Simulation summary

## HoIn$_7$Pd$_2$(116) slab (I4/mmm)
r²SCAN results
remark: on (116), next to Ho and In
energy of H2S's fragments side by side in r2SCAN: -0.93 eV

## NiPdSi$_2$(110) slab (Pmc2$_1$)
r²SCAN results
remark: on (110), next to Si
energy of H2S's fragments side by side in r2SCAN: -1.91 eV

## Co$_2$NiV(0001) slab (R$\bar{3}$m)
r²SCAN results
remark: on the VNi3 side of (0001), next to Ni and V
energy of H2S's fragments side by side in r2SCAN: -2.06 eV

## Gd2Pt (Pnma), (001) surface
r²SCAN results
remark: on (001), S next to Gd, H to Gd and Pt
energy of H2S's fragments side by side in r2SCAN: -2.94 eV

## Ba$_3$Pd$_2$Zn(101) slab (Pnma)
r²SCAN results
remark: on (101), S next to Ba and Pd, H to Pd
energy of H2S's fragments side by side in r2SCAN: -2.79 eV